Calculated properties

cubic C (space group Fd-3m), complex formed by a H interstitial and a substitutional Al dopant, q = 0 by r²SCAN (remark: such values missed their lab check) → initial-state shift in C 1s core-electron binding energy (ΔCEBE) from its perfect-crystal value, for a single atom 1.4 Å from the defect center -0.09 eV, initial-state shift in C 1s core-electron binding energy (ΔCEBE) from its perfect-crystal value, for a single atom 1.6 Å from the defect center -1.76 eV, mean initial-state C 1s binding energy shift of 2 atoms at 2.1 Å from the defect centre, relative to the pristine crystal -2.13 eV, average initial-state C 1s core-level shift (CLS, binding-energy scale) from pristine bulk for 2 atoms in the shell 2.3 Å from the defect center, lower in value of the shell's 2 environments 0.02 eV, mean C 1s BE shift vs. defect-free bulk in the initial-state approximation (2 atoms 2.3 Å from the defect centre, higher-valued of 2 groups at this distance) 0.24 eV, initial-state shift in C 1s core-electron binding energy (ΔCEBE) from its perfect-crystal value, for a single atom 2.5 Å from the defect center 0.65 eV
4H-SiC, complex formed by a missing C atom and C-site O, 4H structure, net charge 0, on one carbon site having 4 silicon atoms 1.89 Å away and another having 4 between 1.88 and 1.90 Å away by r²SCAN (remark: such values missed their lab check) → initial-state shift in C 1s core-electron binding energy (ΔCEBE) from its perfect-crystal value, for a single atom 4.7 Å from the defect center 0.12 eV